Within GFN1-xTB (tight binding), InGa3P4 [R3m, no. 160] (-2.4% strain applied along the [1-100] axis) is found to have an energy relative to the unstrained cell of 4.069 meV/atom and a uniaxial stress, positive in tension of -2.341 GPa.

PtNiSi2 [Pmn21, no. 31] ((010) biaxial strain, ε = -1.2%) was studied in PET-OMAD-S (machine-learned potential), where its energy relative to the unstrained cell equals 2.410 meV/atom and its mean in-plane stress, positive in tension equals -2.495 GPa.

WSTe [R3m, no. 160] ((0001) biaxial strain, ε = +0.5%) was studied in PBE+D3(BJ), where its energy relative to the unstrained cell equals 0.651 meV/atom and its mean in-plane stress, positive in tension equals 1.075 GPa.

IrPtSi2 [P21/m, no. 11] (-3.6% biaxial strain parallel to (001), zero out-of-plane strain) was studied in PET-OMat-S (machine-learned potential), where its energy relative to the unstrained cell equals 63.48 meV/atom and its mean in-plane stress, positive in tension equals -20.58 GPa.

Within PET-OMat-S (machine-learned potential), NbW2MoSi8 [Cmmm, no. 65] ((100) biaxial strain, ε = -3%) is found to have an energy relative to the unstrained cell of 43.83 meV/atom and a mean in-plane stress, positive in tension of -18.14 GPa.

Within GGA-PBE, Pb3ZrTi2O9 [Pmm2, no. 25] (+1.6% biaxial strain parallel to (001), zero out-of-plane strain) is found to have an energy relative to the unstrained cell of 5.383 meV/atom and a mean in-plane stress, positive in tension of 3.709 GPa.

Within rigid-ion Morse (force field), ZrSi2O6 [C222] (+1.2% biaxial strain in the (001) plane) is found to have an energy relative to the unstrained cell of 1.320 meV/atom and a mean in-plane stress, positive in tension of 0.997 GPa.

Within BKS (force field), beta-tridymite silica [P63/mmc, no. 194] ((11-20) biaxial strain, ε = -3%) is found to have an energy relative to the unstrained cell of 22.13 meV/atom and a mean in-plane stress, positive in tension of -6.781 GPa.

GaAlN2 [P3m1, no. 156] ((0001) biaxial strain, ε = +0.5%) was studied in PET-OMat-S (machine-learned potential), where its energy relative to the unstrained cell equals 0.730 meV/atom and its mean in-plane stress, positive in tension equals 2.074 GPa.

Within PBE+D3(BJ), WS2 (tungsten disulfide) [P63/mmc, no. 194] ((0001) biaxial strain, ε = -2.4%) is found to have an energy relative to the unstrained cell of 20.34 meV/atom and a mean in-plane stress, positive in tension of -7.985 GPa.

tetragonal hafnium oxide (-0.8% strain applied along the [100] axis) was studied in GGA-PBEsol, where its energy relative to the unstrained cell equals 0.524 meV/atom and its uniaxial stress, positive in tension equals -1.921 GPa.

beta-silicon nitride (+2.25% biaxial strain parallel to (0001), zero out-of-plane strain) was studied in PET-OMat-S (machine-learned potential), where its energy relative to the unstrained cell equals 18.22 meV/atom and its mean in-plane stress, positive in tension equals 11.74 GPa.

Within GGA-PBE, CdZnTe2 [P3m1, no. 156] (uniaxial [11-20] strain of +1.5%, laterally clamped) is found to have an energy relative to the unstrained cell of 1.035 meV/atom and a uniaxial stress, positive in tension of 0.842 GPa.

Within MEAM (force field), MnCoNi2 [Pmmm, no. 47] (-0.8% strain applied along the [100] axis) is found to have an energy relative to the unstrained cell of 0.480 meV/atom and a uniaxial stress, positive in tension of -1.717 GPa.

Within PET-OMAD-S (machine-learned potential), B2 ZrRu [Pm-3m, no. 221] ((001) biaxial strain, ε = -2.4%) is found to have an energy relative to the unstrained cell of 22.07 meV/atom and a mean in-plane stress, positive in tension of -8.770 GPa.

SiGe7 [Pmm2, no. 25] ((100) biaxial strain, ε = -1%) was studied in GGA-PBE, where its energy relative to the unstrained cell equals 1.903 meV/atom and its mean in-plane stress, positive in tension equals -1.433 GPa.

Ga2AsSb [Pmm2] (+2.4% biaxial strain in the (100) plane, other dimensions held) was studied in GGA-PBE, where its energy relative to the unstrained cell equals 11.26 meV/atom and its mean in-plane stress, positive in tension equals 2.770 GPa.

Within PET-MAD-S 1.6 (machine-learned potential), Hf4Co7Ge6 [Im-3m] (-4.5% biaxial strain in the (001) plane, other dimensions held) is found to have an energy relative to the unstrained cell of 81.50 meV/atom and a mean in-plane stress, positive in tension of -23.55 GPa.

Within PBEsol0, WMoSe2Te2 [P-6m2, no. 187] ((0001) biaxial strain, ε = +2.4%) (remark: doubtful: it includes the strain energy of another functional's geometry) is found to have an energy relative to the unstrained cell of 25.20 meV/atom.

Sr3HfTi2O9 [P4/mmm] (+2% biaxial strain in the (001) plane, other dimensions held) was studied in GGA-PBE, where its energy relative to the unstrained cell equals 11.90 meV/atom and its mean in-plane stress, positive in tension equals 7.187 GPa.

Within DFT-LDA, SrAgAs [P63/mmc, no. 194] (uniaxial [1-100] strain of +2.4%, laterally clamped) is found to have an energy relative to the unstrained cell of 5.333 meV/atom and a uniaxial stress, positive in tension of 3.278 GPa.

W2MoO9 [Cmmm, no. 65] ((001) biaxial strain, ε = +1%) was studied in GGA-PBE, where its energy relative to the unstrained cell equals 3.777 meV/atom and its mean in-plane stress, positive in tension equals 4.221 GPa.

W3MoS8 [P-6m2, no. 187] (under +2.4% shear between [0001] and [11-20]) was studied in rVV10, where its energy relative to the unstrained cell equals 0.467 meV/atom and its shear stress equals 0.329 GPa.

Within PET-OMat-S (machine-learned potential), chromium vanadate-III ((010) biaxial strain, ε = +1.6%) (remark: not the ground state) is found to have an energy relative to the unstrained cell of 3.939 meV/atom and a mean in-plane stress, positive in tension of 3.170 GPa.

TiGeSi [Fdd2, no. 43] (under +3.6% shear between [100] and [001]) was studied in PET-OMAD-S (machine-learned potential), where its energy relative to the unstrained cell equals 5.371 meV/atom and its shear stress equals 3.301 GPa.

Within MACE-MPA-0+D3(BJ) (machine-learned potential), Cd3SiO5 (tricadmium silicate) [P4/nmm, no. 129] (+1% biaxial strain parallel to (001), zero out-of-plane strain) is found to have an energy relative to the unstrained cell of 2.104 meV/atom and a mean in-plane stress, positive in tension of 2.502 GPa.

Within PET-OMat-S (machine-learned potential), CrTiNbN3 [P3m1, no. 156] ((0001) biaxial strain, ε = -2%) is found to have an energy relative to the unstrained cell of 9.745 meV/atom and a mean in-plane stress, positive in tension of -7.876 GPa.

BN (boron nitride) [P-6m2, no. 187] ((0001) biaxial strain, ε = -1%) was studied in r²SCAN+rVV10, where its energy relative to the unstrained cell equals 6.635 meV/atom and its mean in-plane stress, positive in tension equals -12.00 GPa.

Within GGA-PBE, Sc5AlN6 [C2/m, no. 12] ((001) biaxial strain, ε = +2%) is found to have an energy relative to the unstrained cell of 12.28 meV/atom and a mean in-plane stress, positive in tension of 8.823 GPa.

MgCd2ZnO4 [Pm, no. 6] ((100) biaxial strain, ε = -0.8%) was studied in MACE-MPA-0 (machine-learned potential), where its energy relative to the unstrained cell equals 0.772 meV/atom and its mean in-plane stress, positive in tension equals -1.088 GPa.

Na5InGe2 [P21/m, no. 11] (+1.6% strain applied along the [100] axis) was studied in MACE-MPA-0 (machine-learned potential), where its energy relative to the unstrained cell equals 0.500 meV/atom and its uniaxial stress, positive in tension equals 0.350 GPa.

Within GGA-PBEsol, Zn2STe [P3m1, no. 156] (-2.25% biaxial strain parallel to (11-20), zero out-of-plane strain) is found to have an energy relative to the unstrained cell of 11.84 meV/atom and a mean in-plane stress, positive in tension of -3.553 GPa.